Task: estimate the PBEsol result for monoclinic Cu2HgIn2SeS4 (space group Cm, No. 8).
Answer: incompressibility 69 GPa

Task: estimate the PBEsol on HSE06 bands + spin-orbit coupling result for alpha-molybdenum ditelluride ((0001) biaxial strain, ε = +1%) (remark: doubtful).
Answer: 300 K electron mobility averaged over x, y and z 69.69 cm² V⁻¹ s⁻¹, electron mobility (strain-plane average, 300 K) 92.22 cm² V⁻¹ s⁻¹ and electron mobility perpendicular to the strained plane at 300 K 24.63 cm² V⁻¹ s⁻¹

Task: estimate the vdW-DF3-opt2 result for tetragonal Hg4Cu4As3P (space group I4mm, No. 107).
Answer: formation energy per atom 0.17 eV per atom

Q: What does PBEsol give for trigonal LaPt2CuSi2 (space group P-3m1, No. 164) (using the LaPt2PdSi2 cell parameters)?
A: The near-Fermi-level density of states (DOS, window half-width ≈ 0.2 eV) is 0.534 states/eV per atom, the direction-averaged Drude plasma frequency is 5.277 eV, the free-carrier plasma energy in the ab plane is 5.985 eV, the c-axis unscreened plasma energy is 3.448 eV, the ρ_0λ averaged over transport directions is 11.34 10⁻¹⁶ Ω m² and the basal-plane ρλ is 9.367 10⁻¹⁶ Ω m².